compound	space group	case	functional	result
Ca2Co3Au	R-3m	+2% biaxial strain in the (10-10) plane, other dimensions held	HISS	D(E) averaged from about 0.2 eV below to about 0.2 eV above EF 0.289 states/eV per atom; spin polarisation near the Fermi level 5.48 %; largest on-site spin moment 1.945 μB; energy relative to the unstrained structure 6.430 meV per atom; average of the two in-plane principal stresses (tension taken as positive) 2.468 GPa
tetragonal ordered Mg0.2Cd0.8O	I4/m, No. 87	under biaxial strain of -2% in the (100) plane	GGA-PBEsol	theoretical band gap Eg 0.00 eV